When Y2TiIr4Ge3 (P-4m2, No. 115) is calculated with r²SCAN, the free-carrier plasma energy without interband screening is 2.82 eV, the minimum unscreened plasma energy over polarizations is 1.91 eV, the energy of the lowest-lying plasmon is 17.83 eV, the solar absorptance α_s (opaque) is 51 %, the T_lum (film thickness 10 nm) is 26 % and the spectral width of the hyperbolic regime is 0.00 eV.

We ran r2SCAN+rVV10 on Rb2CdGaSb2 (Ibam, No. 72) and found that its free-carrier plasma energy without interband screening is 2.47 eV, its minimum unscreened plasma energy over polarizations is 0.09 eV, its energy of the lowest-lying plasmon is 0.79 eV, its interband absorption edge is 0.77 eV, its width Δ(ħω) of the transparency band above the plasmon is 0.00 eV and its solar absorptance α_s (opaque) is 62 %.

When TbMnSi (P4/nmm) is calculated with r²SCAN, the free-carrier plasma energy without interband screening is 1.18 eV, the minimum unscreened plasma energy over polarizations is 1.10 eV, the energy of the lowest-lying plasmon is 15.62 eV, the solar absorptance α_s (opaque) is 51 %, the T_lum (film thickness 10 nm) is 26 % and the spectral width of the hyperbolic regime is 0.00 eV.

We ran r²SCAN on Sr2Cu5Si3 (Ibam, No. 72) and found that its free-carrier plasma energy without interband screening is 3.44 eV, its minimum unscreened plasma energy over polarizations is 3.21 eV, its energy of the lowest-lying plasmon is 13.68 eV, its plasmonic FOM (−Re ε/Im ε) at 633 nm is 0.63, its solar absorptance α_s (opaque) is 36 % and its T_lum (film thickness 10 nm) is 39 %.

When ordered PtCd0.5Zn0.5 (P4/mmm, No. 123) is calculated with r²SCAN, the free-carrier plasma energy without interband screening is 7.18 eV, the minimum unscreened plasma energy over polarizations is 6.73 eV, the plasmonic FOM (−Re ε/Im ε) at 633 nm is 0.43, the solar absorptance α_s (opaque) is 35 %, the T_lum (film thickness 10 nm) is 30 % and the spectral width of the hyperbolic regime is 0.00 eV.

We ran r²SCAN on Hf2Ru3In (P4/mmm, No. 123) and found that its free-carrier plasma energy without interband screening is 4.61 eV, its energy of the lowest-lying plasmon is 12.88 eV, its solar absorptance α_s (opaque) is 51 %, its T_lum (film thickness 10 nm) is 23 %, its spectral width of the hyperbolic regime is 0.00 eV and its mean interband ε″ (800–2500 nm) is 11.

When Ti2Pd5Pt (Pbam, No. 55) is calculated with r²SCAN, the free-carrier plasma energy without interband screening is 2.56 eV, the energy of the lowest-lying plasmon is 9.16 eV, the solar absorptance α_s (opaque) is 37 %, the T_lum (film thickness 10 nm) is 9 %, the spectral width of the hyperbolic regime is 0.00 eV and the mean interband ε″ (800–2500 nm) is 29.

When Ni5Zn4 (I4/mmm, No. 139) is calculated with r²SCAN, the free-carrier plasma energy without interband screening is 3.93 eV, the minimum unscreened plasma energy over polarizations is 3.67 eV, the energy of the lowest-lying plasmon is 12.01 eV, the plasmonic FOM (−Re ε/Im ε) at 633 nm is 0.67, the solar absorptance α_s (opaque) is 34 % and the T_lum (film thickness 10 nm) is 28 %.

We ran r²SCAN on Hf4CN3 (Pm-3m, No. 221) and found that its free-carrier plasma energy without interband screening is 7.54 eV, its energy of the lowest-lying plasmon is 2.89 eV, its width Δ(ħω) of the transparency band above the plasmon is 0.00 eV, its plasmonic FOM (−Re ε/Im ε) at 633 nm is 3.9, its solar absorptance α_s (opaque) is 19 % and its T_lum (film thickness 10 nm) is 67 %.

We ran r²SCAN on Ca3MgAl (Pm-3m, No. 221) and found that its free-carrier plasma energy without interband screening is 3.28 eV, its energy of the lowest-lying plasmon is 10.21 eV, its plasmonic FOM (−Re ε/Im ε) at 633 nm is 0.75, its solar absorptance α_s (opaque) is 36 %, its T_lum (film thickness 10 nm) is 46 % and its mean interband ε″ (800–2500 nm) is 32.

When Mg2Pd8As (Immm, No. 71) is calculated with r²SCAN, the free-carrier plasma energy without interband screening is 4.26 eV, the minimum unscreened plasma energy over polarizations is 3.97 eV, the plasmonic FOM (−Re ε/Im ε) at 633 nm is 0.37, the solar absorptance α_s (opaque) is 37 %, the T_lum (film thickness 10 nm) is 27 % and the spectral width of the hyperbolic regime is 0.00 eV.

We ran r²SCAN on La2TaPt4Ge3 (P-4m2, No. 115) and found that its free-carrier plasma energy without interband screening is 3.11 eV, its minimum unscreened plasma energy over polarizations is 2.35 eV, its energy of the lowest-lying plasmon is 14.93 eV, its solar absorptance α_s (opaque) is 51 %, its T_lum (film thickness 10 nm) is 28 % and its spectral width of the hyperbolic regime is 0.00 eV.

When La3Ni2Ir7 (R-3m) is calculated with r²SCAN, the free-carrier plasma energy without interband screening is 2.93 eV, the minimum unscreened plasma energy over polarizations is 2.85 eV, the plasmonic FOM (−Re ε/Im ε) at 633 nm is 0.29, the solar absorptance α_s (opaque) is 35 %, the T_lum (film thickness 10 nm) is 16 % and the spectral width of the hyperbolic regime is 0.00 eV.

When Hf4Pd15Al (P4/mmm, No. 123) is calculated with r²SCAN, the free-carrier plasma energy without interband screening is 2.58 eV, the minimum unscreened plasma energy over polarizations is 2.13 eV, the energy of the lowest-lying plasmon is 9.64 eV, the solar absorptance α_s (opaque) is 45 %, the T_lum (film thickness 10 nm) is 10 % and the spectral width of the hyperbolic regime is 0.00 eV.

We ran r²SCAN on Zr3Al5 (I4/mmm, No. 139) and found that its free-carrier plasma energy without interband screening is 4.26 eV, its minimum unscreened plasma energy over polarizations is 3.29 eV, its energy of the lowest-lying plasmon is 16.41 eV, its solar absorptance α_s (opaque) is 43 %, its T_lum (film thickness 10 nm) is 19 % and its spectral width of the hyperbolic regime is 0.00 eV.

We ran r²SCAN on TiV3C (Pnma, No. 62) and found that its free-carrier plasma energy without interband screening is 2.81 eV, its minimum unscreened plasma energy over polarizations is 1.62 eV, its energy of the lowest-lying plasmon is 15.34 eV, its solar absorptance α_s (opaque) is 41 %, its T_lum (film thickness 10 nm) is 20 % and its spectral width of the hyperbolic regime is 0.00 eV.